Calculated properties

## La4MgAl2SiO12 in R-3, no. 148
HSE06 results
computed energy gap including spin-orbit interaction: 5.39 eV

## Na2Ni5CoO12 in P2/m, no. 10
r²SCAN+U results
bulk modulus B: 77 GPa